Computed values

With DFT-r2SCAN, we obtain for a random zinc-blende Ga0.75Al0.25P alloy a unit cell parameter a of 5.459 Å, a ⟨r_Al-P⟩, mean bond length of 2.366 Å and a ⟨r_Ga-P⟩, mean bond length of 2.363 Å. With DFT-HSE06, we obtain for O interstitial near the amorphous HfO₂/amorphous In₃GaZn₂O₈ interface (1.8 Å into the amorphous In3GaZn2O8 from interface 1, bonded to 1 Hf + 1 O at charge +2, bonded to 1 Hf + 2 Zn at charge -2) (remark: one site in one model; the glass itself may hold the carrier; its depth differs with its charge; this method missed its lab check) an ε(+2/0) − E_VBM, a-In₃GaZn₂O₈ of 0.52 eV, a CTL (+2/0) depth below the a-In₃GaZn₂O₈ CBM of 1.74 eV, an ε(+2/0) − E_VBM, a-HfO₂ of 0.86 eV, a CTL (+2/0) depth below the a-HfO₂ CBM of 4.69 eV, an ε(0/-2) − E_VBM, a-In₃GaZn₂O₈ of 1.63 eV and a CTL (0/-2) depth below the a-In₃GaZn₂O₈ CBM of 0.63 eV. With RPBE on r2SCAN geometries, we obtain for amorphous Hf₄₁Si₁₁N₄₈ with one Hf atom replaced by Ag (arithmetic mean over sites) (remark: not checked against measurements; a learned potential made the glass; some hops end in hardly any well; sites were chosen for an easy hop of the host's atom) a ΔE‡ for the hop into a neighboring Hf vacancy of 0.31 eV. With PBEsol ΔSCF on r2SCAN+rVV10 geometries, we obtain for a C atom (in C2H5Zn; bonded to 2 H, C and Zn) of reacted ZnEt2 (split into C2H5Zn (on Ge) and C2H5 (on Ge)) on bare Ge(100), with buckled dimers (p(2×2)) (coverage 0.78 per nm²) (remark: not checked against measurements; other products may be lower) a core-level C 1s binding-energy shift (relative to C bonded to 2 H, C and Zn in gaseous ZnEt2) of -1.20 eV. With r2SCAN+rVV10, we obtain for the polar Pca2₁ phase of Hf₀.₅Zr₀.₅O₂ with 6.25 cat.% La and compensating vacancies on 1.56% of O sites (film orientation (001), -1% biaxial strain, Hf₁₅Zr₁₅La₂O₆₃ simulation cell, one quasi-random structure) a crystallographic density of 8.206 g/cc and an effective polar-mode frequency of 303 cm^-1. With DFT-PBEsol, we obtain for the band of the Si-Cl stretch of Cl bonded to Si (one mode per cell) at the reacting site after the step SiH3Cl(g) → SiH2Cl* + H* (at the two atoms of one dimer (bare Si and bare Si)) on clean Si(001)-2×1 (2.4 nm² cell) (remark: not checked against measurements; the product may have lower forms; rough, from few k-points) an infrared intensity per cell, sum of the two in-plane polarizations of 68 km/mol. Calculations on 1.0×10²¹ cm⁻³ Sn-doped SiC (polytype 4H, P63mc, C-site dopant fraction 2.08%) (periodic array of neutral dopants, site beside 4 Si (hexagonal), at the undoped r2SCAN lattice, site symmetry 3m) with DFT-r2SCAN (remark: not checked against measurements; another form is close in energy, and other methods may prefer it) yield an average distance from Sn to its nearest neighbors of 2.279 Å, a shortest bond length around Sn of 2.275 Å, a longest Sn nearest-neighbor bond length of 2.290 Å, a Sn displacement from the substitutional site of 0.01 Å, a mean bond distance between the atom to be replaced and its first neighbours in the perfect host crystal of 1.886 Å and an average linear lattice strain if the cell were allowed to relax of 0.803 %. With optB88-vdW//rev-vdW-DF2, we obtain for HCl* → Cl* + H* on Co/Si-terminated CoSi₂(110) (remark: the same calculation in rev-vdW-DF2 missed its lab check) an activation energy from the adsorbed reactant of 0.10 eV and a saddle-point energy with respect to the gaseous reactant of -0.21 eV. With harmonic transition-state theory on RPBE//rev-vdW-DF2, we obtain for the reaction Ni(CH₃)Cl* + H* → NiCl* + CH₄* on the Al/Ni-terminated NiAl(110) surface (remark: the saddle is only one stage's, and another may be higher; DFT didn't follow the whole path) a log10(kf/s⁻¹) at 200 °C, per site at unit coverages of 9.2, a log10(kf/s⁻¹) at 300 °C, per site at unit coverages of 9.8, a log10(kf/s⁻¹) at 400 °C, per site at unit coverages of 10.3 and a lg(k_rev/s⁻¹) at 300 °C, site-normalised, unit coverages of 3.5. With RPBE ΔSCF on r2SCAN+rVV10 geometries, we obtain for a C atom (in CO; bonded to O, and to 3 Ir of the surface) of reacted Mo(CO)6 (split into C5MoO5 (on Ir and O) and CO (on Ir)) on Ir(111), with a quarter layer of O in fcc hollows (2×2) (coverage 0.98 per nm²) (remark: not checked against measurements; other products may be lower) a C 1s core-level shift (work function of the adsorbate-free surface added) with respect to C bound to O and Mo in gaseous molybdenum hexacarbonyl of -2.15 eV. With HSE06 + transition-state theory with r2SCAN prefactors, we obtain for oxygen vacancy (V_O) in amorphous indium gallium oxide with In:Ga = 3:1 (180-atom supercell, sample 1) (remark: a learned potential made the glass; not checked against measurements) an Arrhenius Ea of defect diffusivity D, charge +2, 100–400 °C of 1.34 eV and a log D0 (base 10, D0 in cm²/s) from the Arrhenius relation D = D0 exp(-Ea/kT), q = +2, 100 to 400 °C of -1.8. Calculations on the reaction MoCl5 → MoCl4* + Cl* at a full inhibitor layer of acetylacetone (enol) (bound by Hacac → C5H7O2* + H*; 2.6 per nm²) on bare C54-TiSi2(001) (1.57 nm² cell, gas at 10 Pa) with transition-state theory on optB88-vdW//r2SCAN+rVV10 (remark: not checked against measurements; an unconfirmed saddle; each molecule is taken to wait as the bound ion; its electronic state is in doubt; other bonds change too; the inhibitors move aside, over an unknown barrier; the slab has a lower form; with estimated vibrations) yield a log10 of the rate constant of the reverse reaction in s⁻¹ at 400 °C of 12.1. Calculations on a surface In atom (bonded to 4 O, and to 2 F of the adsorbate; 1.3 Å below the adsorbate-free surface's top heavy atom) beside intact adsorbed MoF6 on InGaZnO₄ (amorphous, 6.9 surface OH per nm²) (coverage 0.86 × 10¹⁴ cm⁻²) with r2SCAN+rVV10 (remark: one small patch, and a learned potential made the glass; the surface is metastable, as it has a lower form; at best metastable, as a reacted form is lower; a bond of the surface opens) yield a smallest bond length d(In–O) of 2.03 Å, a distance from In to its farthest bonded O neighbor of 2.25 Å, a min. In-F bond length (F in adsorbate) of 2.18 Å and a longest In–F bond length to the adsorbate of 2.26 Å. With r2SCAN+rVV10, we obtain for Al on the Hf sublattice paired with a missing O atom at the 180° ferroelectric domain wall on (010) in polar orthorhombic (Pca2₁) Hf₀.₅Zr₀.₅O₂ (tetragonal motif retained, polar layers lined up, [001] layered cation order, net defect charge +1 e, frac. coords (0, 0, 0) and (0.25, -0.25, -0.25) in the nonpolar parent, O site (CN 3), 53 Å² of DW per defect, DW migration via O displacement within its own cation tetrahedron) (remark: not checked against measurements) an activation energy for motion of an equal area of pristine domain wall of 0.141 eV. Calculations on the reaction Si2Cl6 → Si(SiCl3)Cl2* + Cl* at a full inhibitor layer of (dimethylamino)trimethylsilane (bound by SiMe3(NMe2) → SiC5H14N* + ½ H2; 2.0 per nm²) on pristine W(110) (supercell area 1.48 nm², p_gas = 10 Pa) with transition-state theory on r2SCAN+rVV10 (remark: not checked against measurements; from a constrained structure, not a true saddle; the inhibitors move aside, over an unknown barrier; the top may be a constrained point on the way into the layer; with estimated vibrations) yield an Arrhenius activation energy of the reaction from the adsorbed state at 400 °C of 0.95 eV, a log10(ν / s⁻¹) of the reaction out of the adsorbed state at 400 °C of 12.2, a log10[k(400 °C)/s⁻¹] for the adsorbed precursor state reacting of 5.1 and a log10 of the reaction probability per surface collision at 400 °C of -9.3. Calculations on the dissociation of adsorbed SiCl(CH₃)₃ into adsorbed Si(CH₃)₃ and Cl on Co(0001) with harmonic transition-state theory on r2SCAN+rVV10//rev-vdW-DF2 (remark: the same calculation in rev-vdW-DF2 missed its lab check on barriers) yield a log10 of the forward rate coefficient in s⁻¹ at 200 °C of 6.5, a log10 of the forward rate coefficient in s⁻¹ at 300 °C of 7.4, a log10 of the forward rate coefficient in s⁻¹ at 400 °C of 8.1, a lg(k_rev/s⁻¹) at 300 °C, site-normalised, unit coverages of -1.3 and a base-10 logarithm of the reactive sticking coefficient at 300 °C of -3.1.